First-principles data

Ru-site Sn at the [1-10] symmetric tilt Σ3 (112) grain boundary in CsCl-type RuAl, Γ = 1/0.87 atoms/nm²
functional: r²SCAN
remark: not checked against measurements; the host has moments that may be an artifact
segregation energy from a substitutional site in bulk RuAl (negative if bound) (most stable site): -0.50 eV

reaction AlH2(acac)* → AlH(acac)* + H* on Pt(111), acac: acetylacetonate
functional: harmonic transition-state theory on r2SCAN+rVV10//rev-vdW-DF2
remark: the same calculation in rev-vdW-DF2 missed its lab check on barriers; the saddle is mainly another motion than the bond's breaking
log10 of the forward rate constant in s⁻¹ (200 °C): 12.1
log10 of the forward rate constant in s⁻¹ (300 °C): 12.2
log10 of the forward rate constant in s⁻¹ (400 °C): 12.2
log10 of the reaction probability per collision from the gas (300 °C): -1.1